DFT results

With RPBE, we obtain for the (010) surface of Pd4Se in Cmcm an oxygen adsorption energy calculated with the RPBE functional of 2.25 eV, a RPBE adsorption energy of OOH of 4.68 eV and an E_ads(O) − E_ads(OOH) (RPBE) of -2.43 eV.